Q: What does LAK on r2SCAN geometries give for an O atom (bonded to 1 Ga and 2 Zn; to 2 Ga and 2 Zn without the defect; 1.91 Å from the defect) at an O vacancy (charge +2; the missing O was bonded to 1 In, 1 Ga and 2 Zn; nearest metals Zn at 1.9 Å, Ga at 2.1 Å, Zn at 2.5 Å, In at 3.0 Å and Ga at 3.1 Å) in non-crystalline InGaZnO₄ (remark: such values missed their lab check; a learned potential made the glass)?
A: The ¹⁷O NMR quadrupolar coupling parameter C_Q is 5.14 MHz.

Task: estimate the transition-state theory on rev-vdW-DF2//r2SCAN+rVV10 result for dimethylbis(methylcyclopentadienyl)hafnium adsorbed on a full inhibitor layer of bis(dimethylamino)dimethylsilane (bound by SiMe2(NMe2)2 + H* → SiC4H12N* + C2H7N; 1.7 per nm²) on a-HfO₂ (6.7 OH/nm²) (1.19 nm² supercell, gas pressure 10 Pa) (remark: not checked against measurements; crowded by its periodic images; one patch of a glass that a learned potential made; with estimated vibrations).
Answer: log10 of the equilibrium fractional coverage by the intact molecule at 250 °C, ignoring reactions -9.6

Q: What does rev-vdW-DF2 give for the reaction Ir(chd)* + O* → Ir* + cyclo[CH(O)CHCH2CH2CHCH]* on Ir(111) (chd: 1,3-cyclohexadiene) (remark: the saddle is only one stage's, and another may be higher; a much lower path may exist; DFT didn't follow the whole path)?
A: The iridium-carbon distance in the activated complex (bond being broken) is 2.08 Å, the dTS(C-O), forming bond is 2.00 Å, the ν_imag of the transition state (magnitude, slab frozen) is 396 1/cm, the q_Bader(ads) at the TS is -0.75 e and the change in forward activation energy on including zero-point energy is -0.08 eV.

Task: estimate the r2SCAN result for 4H-SiC (P63mc) with Sb on 2.08% of the C sites (1.0×10²¹ cm⁻³) (periodic array of neutral dopants, site beside 4 Si (hexagonal), at the undoped r2SCAN lattice, site symmetry 3m, no spin-orbit coupling) (remark: the same calculation in HSE06 missed its lab check; another form is close in energy, and other methods may prefer it).
Answer: Drude effective mass of the dopant-free host with as many conduction electrons, modelled with rigid bands 0.430 m_0 and ħω_p (unscreened, undoped host in the RBA, equal electron density) 1.80 eV

Task: estimate the r2SCAN result for the Hᵢ–S(O) center in low quartz (silica) (in the q = -1 charge state).
Answer: Bader partial charge q on one silicon atom lying 4.5 Å from the defect center 3.23 e and Bader partial charge q on one oxygen atom lying 4.7 Å from the defect center -1.62 e

Q: What does r2SCAN with HSE06 band edges give for a Ge(Ti) center in rhombohedral ordered PbZr₀.₅Ti₀.₅O₃ [No. 160] (at the chemical-potential limit giving the lowest formation energy, Δμ(Ge) = -0.8 eV, Δμ(Ti) = -5.26 eV (elemental references)) (remark: not checked against measurements)?
A: The defect formation energy of the +2 charge state for EF at the valence band edge is 0.67 eV, the defect formation energy of the +1 charge state for EF at the valence band edge is 0.34 eV, the defect formation energy of the 0 charge state for EF at the valence band edge is 0.42 eV and the defect formation energy at mid-gap is 0.42 eV.

Q: What does ωB97M-V//PBE0-D3(BJ) give for the gas-phase reaction Ca(NEt2)2 → Ca(NHEt)(NEt2) + C2H4 (remark: not checked against measurements)?
A: The enthalpy change of the reaction at 298 K is 84.7 kJ/mol, the reaction free energy at 298 K and 1 bar is 34 kJ/mol, the reaction free energy at 500 K and 1 bar is -1 kJ/mol and the reaction free energy at 700 K and 1 bar is -36 kJ/mol.

Q: What does r2SCAN ΔSCF on HSE06 geometries give for a Ga atom (bonded to 4 As at 2.45 to 2.46 Å; 8.2 Å into the GaAs from the interface) in a stack of Al₂O₃ on the As-terminated GaAs(001) surface (remark: atoms' shifts narrowly missed their lab check; one small model of the interface)?
A: The Ga 2p binding energy shift relative to the average inside the GaAs layer is 0.01 eV.

Task: estimate the transition-state theory on rev-vdW-DF2//r2SCAN+rVV10 result for the reaction BCl3 → BCl2* + Cl* (dissociative adsorption) on bare Cu(111) (0.88 nm² cell) (remark: r2SCAN+rVV10 missed its lab check on barriers).
Answer: log rate (base 10, s⁻¹ per free site) with the gas at 1 Torr as the initial state, at 100 °C 3.7, log rate (base 10, s⁻¹ per free site) with the gas at 1 Torr as the initial state, at 200 °C 3.4, log rate (base 10, s⁻¹ per free site) with the gas at 1 Torr as the initial state, at 300 °C 3.2, log rate (base 10, s⁻¹ per free site) with the gas at 1 Torr as the initial state, at 400 °C 3.1, log10(k/s⁻¹) from the adsorbed state at 100 °C 10.7 and log10(k/s⁻¹) from the adsorbed state at 200 °C 11.2

Task: estimate the rev-vdW-DF2 result for the band of the bend of SiH bonded to Ge and two Si (the higher in wavenumber of 2 such; one mode per cell) at the reacting site before the step H* + Cl* → HCl(g) (at the two atoms of one dimer (Si-H and Ge-Cl)) on otherwise unpassivated Si(001)-2×1 surface (in-plane cell area of 2.4 nm²).
Answer: harmonic frequency 597 1/cm

Task: estimate the r2SCAN+rVV10//rev-vdW-DF2 result for the reaction MoNCl* → MoN* + Cl* on Mo/N-terminated β-Mo2N(001) (remark: the same calculation in rev-vdW-DF2 missed its lab check; the saddle has no imaginary mode on a rigid slab).
Answer: activation energy (Ea) relative to the adsorbed reactant state 0.79 eV

Task: estimate the HSE06 result for an Al(Ti) center in rutile titanium dioxide [No. 136] (charge 0, spin 1/2, about C1 symmetry, nucleus: Al with 6 O at 1.87 to 1.95 Å, part of the defect, 1.95 Å from the atom with the most spin) (remark: the isotropic part lacks core polarization).
Answer: principal ²⁷Al hyperfine coupling of smallest magnitude -16.5 MHz, aluminum-27 A-tensor principal value ranked second by magnitude -19.6 MHz and largest-magnitude principal value of the ²⁷Al hyperfine tensor -19.8 MHz

Q: What does rev-vdW-DF2//r2SCAN+rVV10 give for the reaction Cl(surface) + 1/2 F2(g) → F(surface) + 1/2 Cl2(g) on Si₀.₅Ge₀.₅(100)(2×1) with one Cl per dimer atom, after Cl-to-F exchange of 4.9 Cl/nm² (surface area of 1.23 nm² per cell) (remark: r2SCAN+rVV10 missed its lab check on metals; a rebuilt layer, which a real surface needn't reach; one random arrangement of the alloy)?
A: The mean energy change of the reaction on going from zero to this coverage is -1.98 eV.

Task: estimate the r2SCAN+rVV10 result for the reaction B-O + HCl → B-Cl + H-O of one molecule with one B-O bond in Si₂₈B₆P₄O₇₅ model of BPSG with three B and two P for every 14 Si (at one 1.37 Å bond picked for a low transition state, with the attacked B bonded to 3 O, and the leaving O to 1 B and 1 Si at an angle of 127° to the bond, with the molecule beside it, before it reacts) (remark: the glass is a bond-switching model).
Answer: distance of the departing oxygen atom from the attacked boron atom 1.37 Å, distance between the attacked B and the Cl of the molecule 3.02 Å, separation between the incoming molecule's Cl and the transferred H 1.30 Å and distance between the leaving O and the transferred H 3.37 Å

Task: estimate the r2SCAN result for cubic RuAl (ruthenium aluminide) [No. 221] (tensile axis [111], superimposed isotropic tension held at 2 GPa, remaining stresses relaxed, with the hydrostatically expanded crystal as the stress and strain reference) (remark: run without spin, though a magnetic state lies lower at the highest stress).
Answer: lateral strain in the [11̄0] direction at 1% elongation -0.2 %, lateral strain in the [11̄0] direction at 2.5% elongation -0.6 %, lateral strain in the [11̄0] direction at 5% elongation -1.2 %, lateral strain in the [11̄0] direction at 7.5% elongation -1.8 %, lateral strain in the [11̄0] direction at 10% elongation -2.4 % and lateral strain in the [11̄0] direction at 12.5% elongation -3.0 %

Q: What does r2SCAN-D4/SMD//B3LYP-D4 give for HF₂⁻-mediated In–O bond breaking with NH₄⁺ participation in the In₂O₃ model compound In(OH)₂(H₂O)-OIn(OH)₂(H₂O) in water (pathway with the new ligand coordinating to the metal first, 3 additional explicit waters, preformed etchant complex at 1 mol/L) (remark: this method missed its lab check; the change with temperature is unreliable; rough, as its top isn't a saddle; the metal has fewer neighbors than in many solids, so may react far more easily than its film; the metal may hold too few waters; ωB97M-V's barriers on metals are below measured ones; forms with a further bridge, which can be much lower, were left out)?
A: The common logarithm of the transition-state theory (TST) rate per bond per second with 1 molar pre-associated etchant at 80 °C is 5.6.

Q: What does harmonic transition-state theory on optB88-vdW//rev-vdW-DF2 give for the dissociation of adsorbed CH₃NH into adsorbed CH₃N and adsorbed H on the Si-terminated (021) surface of C49-TiSi₂ (indexed with a < c < b) (remark: the same calculation in rev-vdW-DF2 missed its lab check on barriers)?
A: The log10(kf/s⁻¹) at 200 °C is 2.9, the log10(kf/s⁻¹) at 300 °C is 4.7, the log10(kf/s⁻¹) at 400 °C is 5.9 and the log10 kb (s⁻¹ per site, unit coverages) at 300 °C is 3.5.

Q: What does r2SCAN give for an O atom (bonded to 3 In and 1 Zn; 3.43 Å from the defect) at interstitial H (charge +1; as a hydroxyl; nearest metals In at 2.5 Å, In at 2.7 Å, Ga at 2.7 Å, In at 2.8 Å and In at 2.9 Å) in a-InGaZnO (In:Ga:Zn = 10:1:1) (remark: not checked against measurements; a learned potential made the glass; includes a lasting rearrangement of the glass; without the cell's charged background, about 0.2 eV higher per unit of positive charge; with the core hole its sign may differ)?
A: The initial-state ΔBE(O 1s) vs. the O mean in the defect-free film is 0.41 eV and the O 1s binding energy shift without final-state effects, relative to the same atom in the absence of the defect is 0.10 eV.

Task: estimate the transition-state theory with Eckart tunneling on ωB97M-V//ωB97X-D3(BJ) result for the gas-phase reaction of TaF₅ with (CH₃)₂NNH₂ to form Ta(CH₃N(CH₃)NH)F₄ by proton transfer and HF elimination (remark: this method missed its lab check on rates; the pair may be trapped as a complex).
Answer: log10 of the high-pressure-limit rate constant (cm³ molecule⁻¹ s⁻¹) at 100 °C -15.7, log10 of the high-pressure-limit rate constant (cm³ molecule⁻¹ s⁻¹) at 200 °C -15.6, log10 of the high-pressure-limit rate constant (cm³ molecule⁻¹ s⁻¹) at 300 °C -15.5 and log10 of the high-pressure-limit rate constant (cm³ molecule⁻¹ s⁻¹) at 400 °C -15.4

Task: estimate the B2GP-PLYP-D3(BJ)//ωB97X-D3(BJ) result for the gas-phase dissociative electron attachment e⁻ + tBuI → tBu + I⁻ (parent molecule: tert-butyl iodide) (remark: not checked against measurements).
Answer: thermochemical threshold at 0 K -0.66 eV

Q: What does transition-state theory on optB88-vdW//r2SCAN+rVV10 give for the reaction O-H* + Ru(tmm)(CO)3 → O-Ru(CO)3(tmm·H)* (Ru(tmm)(CO)3 = tricarbonyl(trimethylenemethane)ruthenium) at a full inhibitor layer of trimethoxy(propyl)silane (bound by Si(nPr)(OMe)3 + H* → SiC5H13O2* + CH4O; 1.8 per nm²), less one molecule per cell, on TiN(111) with a full monolayer of O at the next-layer N lattice sites and 1/3 ML H bonded to O (1.62 nm² supercell, gas pressure 10 Pa) (remark: not checked against measurements; from a constrained structure, not a true saddle; the product can fall back, so it assumes a further step that takes 1 s; with estimated vibrations)?
A: The base-10 logarithm of the per-site net rate in s⁻¹ at 150 °C, assuming no competing reactions is -3.8, the base-10 logarithm of the per-site net rate in s⁻¹ at 250 °C, assuming no competing reactions is -5.7 and the base-10 logarithm of the per-site net rate in s⁻¹ at 350 °C, assuming no competing reactions is -7.0.

Task: estimate the HSE06 result for the V(Zn)–Li(Zn) center in wurtzite zinc oxide (charge -2, spin 1/2, about C1 symmetry, nucleus: Zn with 4 O at 1.93 to 1.98 Å, 1.97 Å from the atom with the most spin) (remark: the isotropic part lacks core polarization).
Answer: ⁶⁷Zn Fermi contact parameter a -20.3 MHz and b(⁶⁷Zn) (hyperfine convention A∥ = a + 2b) 2.10 MHz

Q: What does r2SCAN+rVV10 give for SiI4 adsorbed on fluorinated α-Al2O3(0001), with 15.3 bridging F per nm² (coverage 0.73 per nm², intact)?
A: The surface deformation energy is 0.00 eV, the E_def(adsorbate) is 0.00 eV, the interaction energy (E_int) of the distorted fragments, adsorbate and surface is -0.43 eV, the dispersion component of the adsorption energy from the nonlocal correlation functional is -0.37 eV, the change in zero-point vibrational energy on adsorption is 0.01 eV and the highest harmonic wavenumber of the adsorbate is 405 1/cm.

Q: What does rev-vdW-DF2 give for the reaction RuCp2* + O* → Ru(Cp)* + cyclo[CH(O)CHCHCHCH]* on Ru(0001) precovered with 5.0 O per nm² (in-plane cell area 1.59 nm²) (remark: this method missed its lab check on clean surfaces' barriers; a lower path, on which other bonds change too, may exist; the barrier may be too low, as DFT didn't follow the whole path; the clean surface's value is doubtful; only an estimate, as no saddle converged; the clean surface's cell may differ in width)?
A: The ΔETS relative to the clean surface (gas-phase reference for both) is 1.32 eV.

Task: estimate the PBE0-D3(BJ) result for the gas-phase reaction Zr(NEtMe)(OMe)3 → ZrH(OMe)3 + MeN=CHMe (remark: not checked against measurements).
Answer: enthalpy change of the reaction at 298 K 178.0 kJ/mol and ΔS(298 K, 1 bar) for the reaction 171 J/(mol K)

Q: What does HSE06 on r2SCAN geometries give for a Zn atom (bonded to 4 O at 1.91 to 2.01 Å) in a-InZnO (In:Zn = 1:1) (defect-free, melt-quenched sample 1) (remark: such values missed their lab check; a learned potential made the glass)?
A: The C_Q (e²qQ/h) of ⁶⁷Zn is 10.1 MHz.

Q: What does ωB97M-V without VV10//ωB97X-D3(BJ) give for gaseous SiH2(OSiH3) (name: dihydrido(siloxo)silicon) (remark: not checked against measurements)?
A: The isotropic static electronic polarizability is 9.10 Å3.

Task: estimate the HSE06 on r2SCAN+rVV10 geometries result for the MoSSe/WSe₂ heterobilayer with AbA BcB stacking (top layer Se-Mo-S from the bottom up) (sites labeled bottom to top, uppercase for anions and lowercase for cations, strained to the same lattice parameter) (remark: not checked against measurements).
Answer: calculated electronic band gap 1.66 eV

Q: What does r2SCAN give for Hf5Sn3 [P63/mcm] (r2SCAN structure)?
A: The (ρ₀λ)_a, constant mean free path is 35.8 ×10⁻¹⁶ Ω m², the ρ₀λ product along c (constant mean free path approximation) is 18.0 ×10⁻¹⁶ Ω m² and the ρλ (constant λ, from direction-averaged σ) is 26.9 ×10⁻¹⁶ Ω m².

Task: estimate the dielectric-dependent range-separated hybrid r2SCAN result for V_Te + V_Te (adjacent, same plane) in freestanding 1L WTe₂ (2H phase) (remark: such values missed their lab check).
Answer: (2-/-) defect level above the top of the valence band 1.57 eV, (2-/-) defect level below the bottom of the conduction band 0.33 eV and (-1/-2) transition level referenced to vacuum -3.63 eV

Q: What does rev-vdW-DF2 on r2SCAN+rVV10 geometries give for one Ca atom on free-standing monolayer 1H-WSe2 with one W vacancy (remark: the same calculation in r2SCAN+rVV10 missed its lab check)?
A: The binding energy at the most stable site, relative to the free atom (positive = bound) is 5.48 eV, the energy at the top of the pass-through barrier, relative to the atom far from the sheet is -3.04 eV, the energy relative to an adatom on the pristine sheet at its deepest site is -4.83 eV and the relative energy of the pass-through transition state (zero: adatom on pristine sheet) is -2.40 eV.

Q: What does B3LYP-D4/C-PCM give for the second transition state in the aqueous cleavage of the Al-As bond of AlCl2(H2O)-AsH2 (a cluster model of AlAs) by acid hydrolysis with H3O⁺ (3 further explicit waters, etchant at 1 mol/L, hydrolysis; at this point: Al-As breaks)?
A: The Al–As(leaving group) distance is 3.293 Å and the imag. freq. (abs. value) is 37 1/cm.